First-principles data

Formula & Case & Theory & Remark & Result \\
\hline
O transfer to the surface (WO$_{2}$Cl$_{2}$* → WOCl$_{2}$* + O*) on the Si-terminated (112) slab of tetragonal WSi$_{2}$ with a preadsorbed Cl layer of 8.0 atoms nm⁻² & 1.24 nm² cell & r2SCAN+rVV10//rev-vdW-DF2 & the same calculation in rev-vdW-DF2 missed its lab check on clean surfaces' barriers; the layer has a lower arrangement that the search missed; the surface itself rearranges; the layer rearranges into a higher form than its reference, and a lower one may exist; may include a further rebuilding of the surface & apparent activation energy relative to the gas-phase reactant -0.33 eV; coverage-induced shift of the transition-state energy from its clean-surface value, both relative to the gas phase 1.83 eV \\
elementary step IrCl3* → IrCl2* + Cl* on B-covered Ir(111) with 21.3 preadsorbed B atoms per nm² & surface cell area 1.03 nm² & RPBE//rev-vdW-DF2 & the barrier may be too high, as the path starts above the reactants' lowest state; the saddle has no imaginary mode on a rigid slab; the surface itself rearranges; the search may have missed a lower arrangement of the layer & apparent activation energy relative to the gas-phase reactant -3.52 eV \\
the reaction SiH2Cl2* → SiHCl2* + H* on Si-terminated MnP-type RhSi(011) (axes b < a < c) precovered with 10.1 F per nm² & 1.58 nm² cell & r2SCAN+rVV10//rev-vdW-DF2 & the same calculation in rev-vdW-DF2 missed its lab check on clean surfaces' barriers; the layer has a lower arrangement that the search missed; the surface itself rearranges; counts from the reactant's rearranged layer; may include a further rebuilding of the surface; any barrier to entering the layer is left out & apparent activation energy relative to the gas-phase reactant -0.49 eV \\
CH$_{3}$OH(ads) → CH$_{3}$O(ads) + H(ads) on Mo(110) at a (CH$_{3}$)$_{3}$CN precoverage of 2.9 nm⁻² & 1.75 nm² cell & rev-vdW-DF2 & this method missed its lab check on clean surfaces' barriers; any barrier to entering the layer is left out & apparent activation energy relative to the gas-phase reactant -0.26 eV \\
Si$_{3}$H$_{8}$* → SiH$_{3}$SiH$_{2}$SiH$_{2}$* + H* step on Co/Si-terminated CoSi(100) carrying 0.6 preadsorbed 1,4-diisopropyl-1,4-diazabutadiene (iPr-dad) ligands per nm² & 1.56 nm² cell, iPr-dad: 1,4-diisopropyl-1,4-diazabutadiene & RPBE//rev-vdW-DF2 & - & apparent activation energy relative to the gas-phase reactant -1.78 eV \\
reaction Rh(cod)(Cp)* → Rh(Cp)* + cod* on Rh(111) precovered with 7.6 O per nm² & 1.57 nm² cell, cod: 1,5-cyclooctadiene & r2SCAN+rVV10//rev-vdW-DF2 & the same calculation in rev-vdW-DF2 missed its lab check on clean surfaces' barriers; the layer has a lower arrangement that the search missed; the saddle has no imaginary mode on a rigid slab; the energy of spin polarization is rev-vdW-DF2's; the search may have missed a lower arrangement of the layer; DFT didn't follow the whole path; the slab's lower magnetic state isn't used & apparent activation energy relative to the gas-phase reactant 0.30 eV \\
SiH$_{3}$CH$_{3}$* → CH$_{3}$* + SiH$_{3}$* step on Si-terminated TaSi$_{2}$(10$\bar{1}$2) already holding 3.9 N(CH$_{3}$)$_{2}$* per nm² & 1.53 nm² cell & optB88-vdW//rev-vdW-DF2 & the same calculation in rev-vdW-DF2 missed its lab check on clean surfaces' barriers; the layer rearranges into a higher form than its reference, and a lower one may exist; only an estimate, as no saddle converged & apparent activation energy relative to the gas-phase reactant 2.25 eV \\
HCOOH* → CHOH* + O* on Ru(0001) precovered with 1.3 cod nm⁻² & 1.59 nm² cell, cod: 1,5-cyclooctadiene & r2SCAN+rVV10//rev-vdW-DF2 & the same calculation in rev-vdW-DF2 missed its lab check on clean surfaces' barriers; any barrier to entering the layer is left out & apparent activation energy relative to the gas-phase reactant -0.25 eV \\
reaction PtCl2(CO)2* → PtCl(CO)2* + Cl* on Si-terminated PtSi(011) (axes b < a < c) precovered with 5.7 Cl per nm² & 1.58 nm² cell & RPBE//rev-vdW-DF2 & the saddle has no imaginary mode on a rigid slab; the surface itself rearranges; the saddle is mainly another motion than the bond's breaking & apparent activation energy relative to the gas-phase reactant 3.62 eV \\
HCl* → Cl* + H* on RhAl(110) (Al/Rh-terminated) with 8.9 O/nm² preadsorbed & 1.01 nm² cell & r2SCAN+rVV10//rev-vdW-DF2 & the same calculation in rev-vdW-DF2 missed its lab check on clean surfaces' barriers; the saddle has no imaginary mode on a rigid slab; the surface itself rearranges; may include a further rebuilding of the surface; any barrier to entering the layer is left out; the top lies below the separated reactants or products & apparent activation energy relative to the gas-phase reactant -0.53 eV \\
dissociation of adsorbed Si$_{3}$H$_{8}$ into adsorbed SiH$_{3}$SiHSiH$_{3}$ and H on Mo/Si-terminated tetragonal MoSi$_{2}$(110) & - & rev-vdW-DF2 & this method missed its lab check; it probably has a faster way to split & apparent activation energy relative to the gas-phase reactant -2.98 eV \\
SiHCl$_{3}$* → SiHCl$_{2}$* + Cl* on Si-terminated C54-TiSi$_{2}$(111) with preadsorbed CH$_{3}$CH(CH$_{3}$)O at 4.4 nm⁻² & 1.36 nm² cell & r2SCAN+rVV10//rev-vdW-DF2 & the same calculation in rev-vdW-DF2 missed its lab check on clean surfaces' barriers; the layer has a lower arrangement that the search missed; the surface itself rearranges; counts from the reactant's rearranged layer; the search may have missed a lower arrangement of the layer; the barrier may be too low, as DFT didn't follow the whole path; a lower path may have been missed & apparent activation energy relative to the gas-phase reactant 1.56 eV \\
reaction AlH3(N(CH3)3)* → AlH2(N(CH3)3)* + H* on Al/Ir-terminated IrAl(110) precovered with 3.9 Al per nm² & 1.02 nm² cell & RPBE//rev-vdW-DF2 & the barrier may be far too high, as the path may not begin at the reactant's lowest pose; the saddle has no imaginary mode on a rigid slab; an earlier saddle may be higher & apparent activation energy relative to the gas-phase reactant -1.09 eV; coverage-induced shift of the transition-state energy from its clean-surface value, both relative to the gas phase 1.51 eV \\
reaction Ni(CH2CHCH2)(Cp)* → Ni(CH2CHCH)(Cp)* + H* on Ni/Si-terminated NiSi(111) precovered with 3.5 CH3 per nm² & 1.16 nm² cell & rev-vdW-DF2 & this method missed its lab check on clean surfaces' barriers; the layer rearranges into a higher form than its reference, and a lower one may exist; DFT didn't follow the whole path & apparent activation energy relative to the gas-phase reactant -0.24 eV \\
the reaction CH4* → CH3* + H* on Si/Ti-terminated Ti5Si3(0001) & - & RPBE//rev-vdW-DF2 & the program warned about an electronic state & apparent activation energy relative to the gas-phase reactant 0.94 eV \\
reaction C2H2* → 2 CH* on Ru/Si-terminated CsCl-type RuSi(110) precovered with 14.4 Si per nm² & 0.97 nm² cell & optB88-vdW//rev-vdW-DF2 & the same calculation in rev-vdW-DF2 missed its lab check on clean surfaces' barriers; the barrier may be too high, as the path starts above the reactants' lowest state; the surface itself rearranges & apparent activation energy relative to the gas-phase reactant -0.47 eV; coverage-induced shift of the transition-state energy from its clean-surface value, both relative to the gas phase 0.09 eV \\